First-principles data

Q: What does sX-LDA give for the point defect V_Pt (q = 0) (next to 1 S and 5 Te) in a sheet of Pt2STe3 (supercell size: 36 atoms) (remark: doubtful: the cell, or its vacuum, may be too small for this result)?
A: The calculated maximum gap around the Fermi energy is 0.857 eV and the calculated HOMO-LUMO energy gap ΔE_HL is 0.857 eV.

Task: estimate the HSE06 result for the point defect Bi_S in chalcopyrite CuGaS2 in I-42d (1 out of 16) (remark: doubtful).
Answer: calculated maximum gap around the Fermi energy 0.702 eV
Measurements on undoped CuGaS2 (chalcopyrite, I-42d) find a band gap of 2.53 eV (298 K, direct).

Q: What does HISS give for P substituting for As in BaMgAsF in P4/nmm (1 in 8)?
A: The calculated maximum gap around the Fermi energy is 2.485 eV and the calculated HOMO-LUMO energy gap ΔE_HL is 2.485 eV.

Q: What does HSE06 give for the point defect V_F (q = 0) in trigonal LiTl2GaF6 in P-3m1 (supercell size: 30 atoms)?
A: The calculated maximum gap around the Fermi energy is 3.374 eV, the calculated HOMO-LUMO energy gap ΔE_HL is 1.426 eV, the net spin magnetisation per cell is 1 μB and the maximum atom-resolved spin moment is 0.118 μB.